Simulation summary

formula & space group & case & functional & remark & m$_{loc}$(Ti defect), sign relative to the total moment of the cell [μB] \\
\hline
TiSi & Pnma & additional atom of titanium, having replaced one Si by kick-out, that Si pushed off its site & RPBE & it's magnetic in only some functionals & 0.00 \\